DFT results

## clean GaP(110) slab, reaction GaCH3(g) → GaCH3* (adsorption of a growth species), lateral cell size 1.25 nm²
r2SCAN+rVV10 results
shortest bond from the adsorbed Ga to the surface's Ga: 2.52 Å
shortest bond from the adsorbed Ga to the surface's P: 2.78 Å